We ran GGA-PBEsol on Cr substituting for Y in rock-salt YN in Fm-3m (1 in 16) (remark: doubtful: the moment doesn't fit the electron count, so bands are partly filled on this k-mesh) and found that its net spin moment of the cell is 2.797 μB and its largest spin moment on one atom is 2.398 μB.

We ran r2SCAN+SOC on Nb5C2 in C2/c and found that its density of states within about 0.4 eV of the Fermi level is 0.586 states/eV per atom.

When neutral antisite W on the Ni sublattice in WNi2 in P6/mmm, #191 (36-atom cell) is calculated with HISS (remark: doubtful), the density of states within about 0.4 eV of the Fermi level is 0.525 states/eV per atom.

We ran r²SCAN on In substituting for Zn (next to 4 Te) in HgZnSeTe in P-4m2 (1 in 8) and found that its substitution energy is 0.85 eV.

When SrAu2SnSe4(010) in I222, #23 (15.8 Å film) is calculated with GGA-PBEsol, the electron affinity is 4.31 eV.

When a neutral vacant Sn site (site 1 of 4) in Sn4S5Te3 in P3m1, #156 (36-atom cell, from the pure elements) is calculated with HSE06+D3(BJ) (remark: doubtful: it includes the strain energy of another functional's geometry), the formation energy is 5.32 eV.

When a neutral vacant Ge site (9-fold site) in TiTaGe in P31m, #157 (27-atom cell) is calculated with OFR2, the density of states within about 0.4 eV of the Fermi level is 0.615 states/eV per atom.

We ran GGA-PBEsol on neutral antisite Mg on the Ni sublattice in Mg3Ni2Ga in Fd-3m, #227 (24-atom cell, from the pure elements) and found that its formation energy is 1.23 eV.

We ran GGA-PBEsol on a (110)-oriented film of TiRh2Al3 (about 8 Å thick (on the ordered crystal's own axes), with Ru for the outermost Al) (remark: doubtful) and found that its largest spin moment on one atom is 0.871 μB.

We ran PBEsol+DMFT on the neutral Mo self-interstitial in potassium dithiomolybdate in C2/c, #15 (28-atom cell) and found that its largest lasting moment of a d shell in the paramagnet is 2.815 μB and its largest instantaneous moment of a d shell is 3.072 μB.

When Ba2PtSi(11-20) in R3m, #160 (4.3 Å film) is calculated with r²SCAN, the mean distance to the nearest neighbour is 2.740 Å, the distance between the film's outermost nuclei is 2.566 Å and the shortest distance between two atoms is 2.369 Å.

When a neutral vacant Ge site in PdNi3GeSi3 in Pm, #6 (32-atom cell) is calculated with r²SCAN, the density of states within about 0.4 eV of the Fermi level is 0.288 states/eV per atom.

When Pb substituting for V in TaVO5 in Pnma (1 in 4) is calculated with BLYP, the net spin moment of the cell is 1 μB and the largest spin moment on one atom is 0.656 μB.

Measurements on In2O3 (Ia-3) find an ionisation energy of 8.15 eV. We ran HISS on rh-indium oxide(11-20) (11.0 Å film) and found that its ionization potential is 8.18 eV.

We ran vdW-DF-C09 on neutral antisite Te on the Cd sublattice (site 3 of 4) in Cd2Zn2Se3Te in Pm, #6 (32-atom cell, from the pure elements) (remark: doubtful: it includes the strain energy of another functional's geometry) and found that its formation energy is 2.70 eV.

We ran LDA on a neutral Pu vacancy in PuPt2 in Fd-3m (24-atom cell, Pt-rich) (remark: doubtful: it includes the strain energy of another functional's geometry) and found that its formation energy is 0.30 eV.

We ran HSE06 on neutral antisite Hf on the Ti sublattice in HfTi2Si2 in P4/mbm, #127 (30-atom cell, from the pure elements) (remark: doubtful: it includes the strain energy of another functional's geometry) and found that its formation energy is 0.08 eV.

We ran HISS on NiAu4Zn3 in P4/mmm, #123 and found that its density of states within about 0.4 eV of the Fermi level is 0.249 states/eV per atom.

We ran HISS on a (10-10)-oriented film of Y3PdAl3Si2 (about 12 Å thick (on the ordered crystal's own axes), with Gd for the outermost Y) and found that its work function is 2.76 eV.

We ran r²SCAN on Pd2AgCuIn in R3m, #160 and found that its lattice constant a is 2.925 Å and its lattice constant c is 32.67 Å.

We ran rVV10 on Cu2RhI6 in R-3, #148 and found that its density of states within about 0.4 eV of the Fermi level is 0.850 states/eV per atom.

When InGaSb2(110) in I-42d, #122 (13.4 Å film) is calculated with r²SCAN, the electron affinity is 3.94 eV.

When CdHg3S2Te2(11-20) in R3m, #160 (6.6 Å film) is calculated with HSE06 (remark: doubtful: it includes the strain energy of another functional's geometry), the surface energy is 0.15 J/m².

We ran r2SCAN+SOC on Ti3GeC(110) in Cmcm, #63 (12.1 Å film) and found that its density of states within about 0.2 eV of the Fermi level is 0.731 states/eV per atom.